Simulation summary

Crystal & Symmetry & Case & Method & Result & expt. \\
\hline
rhombohedral MnIn₂AlO₆ & R3, No. 146 & - & CHGNet 0.3.0 (machine-learned potential) & min. optical phonon freq. at Γ (imag. as negative) -279.7 cm^-1 & - \\
monoclinic ordered Zr₀.₈Ti₀.₂S & C2/m, No. 12 & - & mBEEF & mean atomic volume 19.1 Å³/atom & - \\
orthorhombic Pt₂Al & Pmma, No. 51 & - & HSE12s & computed E_gap 0.00 eV & - \\
wurtzite CdS & - & +1% [1-100] uniaxial strain & DFT (r2SCAN) & conduction-band effective mass 0.16 m0 & unstrained CdS (P63mc): electron mass = 0.204 m_e \\
Na3AuTe2 & I4132 & +3.6% uniaxial strain along [111] & DFT (r2SCAN) & conduction-band effective mass 0.27 m0 & - \\
tetragonal Pt₄Cd₃Al & I4/mmm, No. 139 & - & DFT-PBEsol & E_form -0.49 eV atom⁻¹ & - \\
orthorhombic ordered Mg₀.₆₂₅Hg₀.₃₇₅ & Cmmm, No. 65 & - & hybrid DFT (HSE06) & mean density of states in a window of roughly ±0.2 eV centred on EF 0.298 states/eV per atom & - \\
Mn3Fe3Pt2Ni2 & P4mm & - & DFT (LDA) & net magnetization 1.70 μ_B/atom & - \\